Calculated properties

When NbBaO₃ (P6₃/mmc) is calculated with r²SCAN, the r2SCAN band gap without spin-orbit coupling is 0.10 eV.

We ran r²SCAN on Ca2SeAt2 (R-3m) and found that its r2SCAN band gap without spin-orbit coupling is 2.77 eV.

When BiLa₂Tl₃S₆ (C2/m) is calculated with r²SCAN, the r2SCAN band gap without spin-orbit coupling is 1.56 eV.

When Ba3SbAs (P21/c) is calculated with r²SCAN, the r2SCAN band gap without spin-orbit coupling is 0.90 eV.

We ran r²SCAN on LiS₂ (P2₁/c) and found that its r2SCAN band gap without spin-orbit coupling is 2.03 eV.

When KNbO3 (Amm2) is calculated with r²SCAN, the r2SCAN band gap without spin-orbit coupling is 2.50 eV.

When Nb₃NaTe₄O₁₆ (P2₁/m) is calculated with r²SCAN, the r2SCAN band gap without spin-orbit coupling is 2.44 eV.

When Y₂LiKSe₄ (Cmcm) is calculated with r²SCAN, the r2SCAN band gap without spin-orbit coupling is 1.88 eV.

When PtBi₂SrO₆ (R3) is calculated with r²SCAN, the r2SCAN band gap without spin-orbit coupling is 1.67 eV.

We ran r²SCAN on C₆H₅ClN₂O₂ (P1̄) and found that its r2SCAN band gap without spin-orbit coupling is 2.06 eV.

We ran r²SCAN on NbTlK₂O₄ (Fmm2) and found that its r2SCAN band gap without spin-orbit coupling is 3.23 eV.

When Bi₂ZnCa₂ (Cmc2₁) is calculated with r²SCAN, the r2SCAN band gap without spin-orbit coupling is 0.26 eV.

When VMgCuO₄ (Cmcm) is calculated with r²SCAN, the r2SCAN band gap without spin-orbit coupling is 1.36 eV.

We ran r²SCAN on C₃H₉ClN₄O₇ (P1̄) and found that its r2SCAN band gap without spin-orbit coupling is 2.73 eV.

We ran r²SCAN on La2OSe2 (Ibam) and found that its r2SCAN band gap without spin-orbit coupling is 1.16 eV.

We ran r²SCAN on AlBeLa₃S₇ (P6₃) and found that its r2SCAN band gap without spin-orbit coupling is 2.53 eV.